Calculated properties

Task: estimate the DFT (r2SCAN) result for ZnPr$_{3}$PO$_{4}$ in P-3m1.
Answer: crystal density 6.35 g cm⁻³

Task: estimate the r²SCAN+rVV10 result for InAsO$_{4}$ in I4$_{1}$/a.
Answer: crystal density 6.52 g cm⁻³ and cohesive energy per atom 4.50 eV per atom

Q: What does r²SCAN+rVV10 give for PtIrCl7F in C2 (no spin)?
A: The crystal density is 4.67 g cm⁻³ and the cohesive energy per atom is 3.12 eV per atom.

Task: estimate the rev-vdW-DF2 result for magnesium iodide (MgI) in P-3m1.
Answer: crystal density 3.40 g cm⁻³

Experimentally, NaAl(CO3)(OH)2 (Imma) has a density of 2.44 g/cm³ (dawsonite, specific gravity).
Q: What does DFT (r2SCAN) give for NaAl(CO3)(OH)2 in Imma?
A: The crystal density is 2.45 g cm⁻³, the formation energy with respect to competing phases is -11 meV atom⁻¹ and the cohesive energy per atom is 5.09 eV per atom.

Q: What does r²SCAN+rVV10 give for TaCu$_{3}$TeSe$_{2}$S in Cm?
A: The crystal density is 6.35 g cm⁻³, the formation energy with respect to competing phases is 11 meV atom⁻¹ and the cohesive energy per atom is 4.50 eV per atom.

Q: What does DFT (r2SCAN) give for lead cadmium fluoride (Pb$_{3}$CdF$_{8}$) in Pm-3m?
A: The crystal density is 7.61 g cm⁻³, the formation energy with respect to competing phases is 14 meV atom⁻¹ and the cohesive energy per atom is 3.91 eV per atom.

Task: estimate the r²SCAN+rVV10 result for barium ruthenium zinc phosphide (Ba$_{2}$Ru$_{3}$ZnP$_{4}$) in P4$_{2}$/mcm.
Answer: crystal density 6.40 g cm⁻³, formation energy with respect to competing phases 138 meV atom⁻¹, cohesive energy per atom 4.92 eV per atom and density of states at the Fermi level 0.50 per eV per atom